Compound & Space group & Functional & Result \\
\hline
Cu$_{3}$MnCr$_{8}$Se$_{16}$ & R3m & DFT-r2SCAN & log moment slope with log volume 0.51; hydrostatic bulk modulus 78.2 GPa \\
Zr2AlB2 & Cmmm & DFT-r2SCAN & mean interband ε2 from 800 to 2500 nm 26 \\
Np3P4 & I-43d & DFT-r2SCAN & electrons per atom (filled shells, Np 6d) 2.6; electrons per atom (filled shells, Np 5f) 4.0; band centre from the valence band top (filled shells, Np 5f) -0.99 eV; electrons per atom (filled shells, P 3p) 3.4; band centre from the valence band top (filled shells, P 3p) -2.35 eV \\
Y$_{2}$ScPdO & P4/mmm & DFT-r2SCAN & states at the Fermi level 0.57 per eV per atom \\
Ca6Pd3Au & P21/m & DFT-r2SCAN & resistivity times mean free path along worst axis 41.8 ×10⁻¹⁶ Ω m² \\
Ir$_{6}$Zn$_{5}$Ge & Cmmm & DFT-r2SCAN & electrons per atom (filled shells, Ir 5d) 8.4; band centre from the Fermi level (filled shells, Ir 5d) -2.56 eV; electrons per atom (filled shells, Zn 3d) 10; band centre from the Fermi level (filled shells, Zn 3d) -6.97 eV; electrons per atom (filled shells, Ge 4s) 1.4; band centre from the Fermi level (filled shells, Ge 4s) -10.21 eV \\
CaPt$_{5}$Sb & R-3 & DFT-r2SCAN & nearest neighbours (Pt–Sb) 2.53 Å; nearest neighbours (Pt–Pt) 2.71 Å; nearest neighbours (Ca–Pt) 3.10 Å \\
PrTa$_{3}$O$_{9}$ & P2$_{1}$/m & DFT-r2SCAN & electron density of states mass 1.1 m_e; effective density of conduction states at 300 K 2.8e+19 per cm³; distance to the next conduction band 0.15 eV; hole mass 4.3 m_e; hole density of states mass 11 m_e; effective density of valence states at 300 K 9.1e+20 per cm³ \\